[r2SCAN+rVV10] Nb5Te8 (space group P2/m): calculated energy band gap = 0.00 eV